Simulation summary

Calculations on the etch step (*O)3Si(OSi(CH3)3) + HF(g) + H2O(g) → (*O)3SiF + H2O(g) + Si(CH3)3(OH)(g) (HF replacing OSi(CH3)3, with H2O as the proton's relay) on trimethylsilylated amorphous SiO$_2$ (2.1 OSi(CH3)3 nm⁻², 2.1 OH nm⁻²) (at the Si that starts bonded to O at 1.59, O at 1.61, O at 1.65 and O at 1.65 Å, whose 1.59 Å bond breaks, 1.45 nm² cell) with HSE06-D3(BJ)//r2SCAN+rVV10 (remark: one patch of a glass that a learned potential made; one site of one small amorphous model; the product has a lower form) yield a calculated band gap E$_g$ of the thin slab after reaction (surface states included, any gas-phase product removed) of 6.49 eV, a highest occupied energy level of the slab relative to vacuum after the reaction step and removal of any gaseous product of -7.86 eV and a lowest unoccupied energy level of the slab relative to vacuum after the reaction step and removal of any gaseous product of -1.36 eV.
Calculations on the etch step (*Ge)(*Si)(*SiH)GeH + HF(g) → (*Ge)(*Si)GeHF + *SiH2 (HF breaking the Ge-Si dimer bond) on (2×1)-reconstructed Si$_{0.5}$Ge$_{0.5}$(100) surface with each dimer atom terminated by one hydrogen atom (at the Ge that starts bonded to H at 1.54, Si at 2.40, Si at 2.46 and Ge at 2.44 Å, whose 2.46 Å bond breaks, 1.22 nm² cell) with HSE06-D3(BJ)//r2SCAN+rVV10 (remark: its k-points omit Γ, so the gap may be too wide; one random arrangement of the alloy) yield a calculated HOMO–LUMO gap of the thin slab before the step, including surface states of 2.07 eV, an E$_{HOMO}$ − E$_{vac}$ of the slab before reaction of -5.26 eV, a position of the slab's lowest empty level prior to reaction, with the vacuum level set to zero of -3.19 eV, a calculated thin-slab bandgap (transition state, surface states included) of 1.88 eV and a calculated thin-slab band gap including surface states with the products adsorbed of 2.14 eV.